First-principles data

When the point defect S_P (site 1 of 3) in NaGe₃P₃ (space group Pmc2₁) (1 in 12) is calculated with GGA-PBE, the ΔE_sub is 0.46 eV.

Experimentally, bulk GaAs (F-43m) has a band gap of 1.42 eV (300 K, bulk). We ran RPBE+D3 on the 2H-gallium(III) arsenide (101̄0) surface (6.9 Å film) and found that its computed direct band gap is 1.372 eV.